Ni7Pt (space group #225), Au_Ni (next to 12 Ni), dopant: Au, 14.3% | PBE | a: 7.350 Å | ⟨d_NN⟩ (dopant site, 12-fold coordination): 2.599 Å | per-atom volume change ΔV/V_0: 7.010 %
CdHgS2 (space group #8) | LDA | a: 21.30 Å | b: 4.111 Å | c-axis lattice parameter: 6.700 Å | interaxial angle β in the conventional cell: 90.01 °
Ge5Si9 (space group R3m) | PBEsol | a: 3.905 Å | c-axis lattice parameter: 66.95 Å
CNbW (space group #129) | r2SCAN | a: 3.210 Å | c-axis lattice parameter: 7.640 Å
MgSiO3 (space group C2/m) | PBEsol | a: 10.69 Å | b: 2.801 Å | c-axis lattice parameter: 6.327 Å
Cd2ZnTe3 (space group P3m1), Li substituting for Zn, 1 in 4 | PBE | a: 4.579 Å | c-axis lattice parameter: 11.24 Å | ⟨d_NN⟩ (dopant site, 4-fold coordination): 2.767 Å | per-atom volume change ΔV/V_0: -0.126 %
Ga4N3As (space group P3m1), Si substituting for As, 1 in 4 | LDA | a: 3.291 Å | c-axis lattice parameter: 11.30 Å | ⟨d_NN⟩ (dopant site, 4-fold coordination): 2.291 Å | per-atom volume change ΔV/V_0: -1.093 %
HgCd2S2Se (space group P3m1) | PBEsol | a: 4.188 Å | c-axis lattice parameter: 10.28 Å | D_calc: 6.044 g/cm³ | mean NN distance: 2.551 Å | minimum atomic pair distance r_min: 2.529 Å
CuNaO2 (space group #12), Li_Na, substituted fraction x = 1/12 | PBE | a: 6.604 Å | b: 2.768 Å | c-axis lattice parameter: 6.090 Å | ⟨d_NN⟩ (dopant site, 6-fold coordination): 2.307 Å | per-atom volume change ΔV/V_0: -1.603 %
Ga5Pd (space group #140), Co_Pd, substituted fraction x = 1/4 | PBEsol | a: 6.347 Å | c-axis lattice parameter: 9.880 Å | ⟨d_NN⟩ (dopant site, 10-fold coordination): 2.546 Å | per-atom volume change ΔV/V_0: -2.230 %
AlGa2In2P5 (space group #8), Zn_Ga (site 1 of 2), substituted fraction x = 1/6 | r2SCAN | a: 6.890 Å | b: 3.981 Å | c-axis lattice parameter: 16.47 Å | ⟨d_NN⟩ (dopant site, 4-fold coordination): 2.393 Å | per-atom volume change ΔV/V_0: -0.274 %
Al2InS6Sc (space group #146), Ge_Al (site 1 of 2), substituted fraction x = 1/8 | r2SCAN | a: 6.319 Å | c-axis lattice parameter: 16.99 Å | ⟨d_NN⟩ (dopant site, 6-fold coordination): 2.535 Å | per-atom volume change ΔV/V_0: 0.925 %
fcc Au, Ag_Au, substituted fraction x = 1/27 | PBE | a: 4.154 Å | ⟨d_NN⟩ (dopant site, 12-fold coordination): 2.930 Å | per-atom volume change ΔV/V_0: -0.081 %
Fe2NiPd (space group #123), Co_Ni, dopant: Co, 25% | PBEsol | a: 3.629 Å | c-axis lattice parameter: 3.645 Å | ⟨d_NN⟩ (dopant site, 12-fold coordination): 2.565 Å | per-atom volume change ΔV/V_0: -0.074 %
half-Heusler PdSnTi | r2SCAN | a: 6.176 Å | D_calc: 7.698 g/cm³ | mean NN distance: 2.674 Å | average bond length from Ti to its 4 closest atoms: 2.674 Å
GaInO4Zn (space group #160), Sn_Ga, substituted fraction x = 1/4 | PBEsol | a: 3.364 Å | c-axis lattice parameter: 26.01 Å | ⟨d_NN⟩ (dopant site, 5-fold coordination): 2.039 Å | per-atom volume change ΔV/V_0: 3.682 %